DFT results

r2SCAN meta-GGA predicts that WMoO6 (space group Amm2) has a highest LO frequency of the IR-active modes of 998 cm^-1.
r2SCAN meta-GGA gives SrBiSbO6 (space group No. 163) a highest LO frequency of the IR-active modes of 649 cm^-1.
r2SCAN meta-GGA gives LaAuO3 (space group No. 57) a highest LO frequency of the IR-active modes of 682 cm^-1.
r²SCAN and HSE06 gives TlFeS2 (space group C2/m) a highest LO frequency of the IR-active modes of 397 cm^-1.
r²SCAN+rVV10 and HSE06 predicts that monoclinic EuI2 has a highest LO frequency of the IR-active modes of 136 cm^-1.
r²SCAN and r²SCAN+rVV10 gives CsAgBr2 (space group No. 63) a highest LO frequency of the IR-active modes of 159 cm^-1.
r²SCAN and HSE06 gives Mn(IO3)2 (space group No. 4) a highest LO frequency of the IR-active modes of 811 cm^-1.
r²SCAN+U and HSE06 predicts that CrSnGeO6 (space group No. 102) has a highest LO frequency of the IR-active modes of 810 cm^-1.
r²SCAN and r²SCAN+rVV10 gives Ba3In2As4 (space group No. 15) a highest LO frequency of the IR-active modes of 219 cm^-1.
r²SCAN and HSE06 predicts that BaCuPd2F8 (space group No. 2) has a highest LO frequency of the IR-active modes of 613 cm^-1.
r²SCAN and r²SCAN+rVV10 predicts that La4SeS5 (space group Immm) has a highest LO frequency of the IR-active modes of 325 cm^-1.
r²SCAN+U and HSE06 gives NiAlF5 (space group No. 71) a highest LO frequency of the IR-active modes of 865 cm^-1.